DFT results

HSE06 predicts that a (110)-oriented monoclinic Tl₂Pb₂Se₃ surface (C2/m) (8.2 Å film) has a computed direct gap E_g,dir of 2.047 eV.
r2SCAN+rVV10 predicts that a neutral Ga-on-Mn antisite in Mg2MnGaN4 (Pmn21) (32-atom cell, from the pure elements) has a defect formation energy of 1.38 eV.
vdW-DF-cx predicts that a sheet of monoclinic MnSn₂O₂Cl₂ (C2/m) (2 layers) (remark: not the ground state) has an electron affinity of 3.67 eV.
rev-vdW-DF2 predicts that a sheet of monoclinic MnIrCl₆ (C2) (2 layers) has a maximum spin magnetic moment on a single atom of 3.756 μB.
BEEF-vdW predicts that a (100)-oriented tetragonal V₃Mo₄ surface (I4/mmm) (6.1 Å film) has an electron work function of 4.15 eV.
MS-PBEl gives a neutral Mo monovacancy (VMo) (next to 10 Mo and 4 Ta) in rhombohedral Ta₂Mo₅ (R3̄m) (28-atom cell) a DOS near E_F (about ±0.4 eV) of 0.597 states/eV per atom.
mBEEF predicts that trirutile Ta₂VO₆ (remark: not the ground state) has a maximum spin magnetic moment on a single atom of 2.503 μB.
r2SCAN gives SrIr5Zn7 (C2) a lattice parameter along the a axis of 10.39 Å, a lattice parameter b of 8.546 Å and a cell length c of 5.490 Å.
PBEsol predicts that WMoGeSi3 (P4mm) (under +0.75% of biaxial strain in the (001) plane) has a DOS near E_F (about ±0.4 eV) of 0.151 states/eV per atom.
r2SCAN predicts that a (110)-oriented monoclinic Nb₄VC₅ surface (C2/m) (8.8 Å film) has a DOS near E_F (about ±0.2 eV) of 0.407 states/eV per atom.
MACE-MPA-0 (machine-learned potential) gives TiV3ZnAlC2 (Cm) a Hill-averaged shear modulus G_H of 91.69 GPa, an isotropic Young's modulus in the Voigt–Reuss–Hill (VRH) scheme of 233.5 GPa, a highest phonon frequency at q = 0 for the cell used in the calculation of 619.2 1/cm, a mixing enthalpy with respect to P6̄m2 V₄ZnAlC₂ and P6̄m2 Ti₄ZnAlC₂ of 1.821 meV/atom, a Voigt-Reuss-Hill Poisson ratio ν_VRH of 0.273 and a polycrystalline P-wave velocity of 7.494 km/s.
r2SCAN predicts that the (010) surface of SrCa3Ge2 (Pmc21) (9.0 Å film) has an electron affinity of 2.10 eV.
PBEsol gives Fe on the Mo site (FeMo) in triclinic Hf₂MoO₆ (P1̄) (1 in 4) a lattice parameter along the a axis of 3.276 Å, a lattice parameter b of 4.069 Å, a cell length c of 7.824 Å, an average distance from the dopant site to its 6 nearest neighbors of 2.121 Å and a relative change in volume per atom of -0.243 %.
MACE-MPA-0 (machine-learned potential) gives Co5GaC2 (Immm) (remark: not the ground state) an average volume per atom of 9.4 A^3/atom.
PBEsol+DMFT gives Mo substituting for W in Sr2CoWO6 (P21/c) (1 in 4) a largest persistent d-electron local moment in the paramagnet of 2.831 μB and a highest instantaneous on-site magnetic moment of the d electrons of 2.869 μB.
HSEsol predicts that a (100)-oriented orthorhombic TiV₅ surface (Cmmm) (8.6 Å film) has a DOS near E_F (about ±0.2 eV) of 0.908 states/eV per atom.
HSE06 predicts that a (001) film of DyTiGe (about 8 Å thick, with Sc for the outermost Dy) has a magnetic moment per atom of 0.33 μ_B/atom.
PET-OMAD-S (machine-learned potential) gives a (110)-oriented monoclinic LaYS₃ surface (P2₁/m) (10.6 Å film) a specific surface energy of 0.55 J m-2.
r2SCAN predicts that the (101) surface of HfTi2Al4 (I4/mmm) (12.4 Å film) has a mean NN distance of 2.650 Å, a film thickness (nucleus to nucleus) of 10.74 Å and a min. internuclear distance of 2.585 Å.
HSE06 predicts that a (311)-oriented cubic CaF₂ surface (Fm3̄m) (9.8 Å film) has a specific surface energy of 0.94 J m-2. As measured, CaF2 (Fm-3m) has a surface energy of 0.45 J/m² (experimental).
PET-OMat-S+D3(BJ) (machine-learned potential) gives a neutral Ga monovacancy (VGa) (next to 4 As) in orthorhombic ordered In₀.₅Ga₀.₅As₀.₇₅Sb₀.₂₅ (Pmm2) (32-atom cell, from the pure elements) a defect formation energy of 2.61 eV.
PBEsol predicts that a (010)-oriented monoclinic SrVO₃ surface (P2₁/m) (7.9 Å film) has a maximum spin magnetic moment on a single atom of 0.793 μB.
r2SCAN gives a neutral Zn monovacancy (VZn) (site 1 of 3) in orthorhombic LaZn₄ (Cmcm) (30-atom cell) a DOS near E_F (about ±0.4 eV) of 0.584 states/eV per atom.
HSEsol gives Ni3PtPd3Al (C2/c) (remark: doubtful) a DOS near E_F (about ±0.4 eV) of 0.307 states/eV per atom.